DFT results

Calculations on C_O in o-hafnium(IV) oxide (#29) (charge +3, spin 1/2, on the O site with 4 Hf at a mean 2.18 Å, about C1 symmetry, nucleus: Hf with 6 O at 2.02 to 2.32 Å and 1 C at 2.25 Å, 2.25 Å from the atom with the most spin) with HSE06 (remark: the electron may be partly the host's own; the isotropic part lacks core polarization) yield a smallest-magnitude principal value of the ¹⁷⁷Hf hyperfine tensor of 41.0 MHz, a ¹⁷⁷Hf A-tensor eigenvalue of intermediate magnitude of 43.2 MHz and a ¹⁷⁷Hf HFC principal value Aii (greatest in magnitude) of 75.1 MHz.